DFT results

## unsupported (111) nanosheet comprising 5 cationic layers of orthorhombic Pca21-Hf₀.₅Zr₀.₅O₂, polar c axis, layer-by-layer Hf/Zr ordering, 2 adsorbed H₂O per face per 45 Å² surface unit cell
one-shot HSE06 on r2SCAN+rVV10 orbitals and geometries results
remark: not checked against measurements; sensitive to the arrangement of H
IP − IP_bare (each from the bulk valence band edge and averaged over both faces): -0.11 eV